Formula; System; Functional; Outward z-displacement of CuO at time 129.76 fs [Å]; Outward z-displacement of CuO at time 176.45 fs [Å]
pristine Cu(111) after an uptake of 1.5 O atoms nm⁻²; recoil ejection of CuO from the surface, outward-normal kick to the whole CuO group incl. shared ligands, 9 Cu-Cu and 2 O-Cu bonds to the surface, Cu 1.09 Å below the highest atom, 0.66 nm² cell, 0 K, single trajectory at 7.744 eV recoil; r2SCAN molecular dynamics; 3.54; 4.02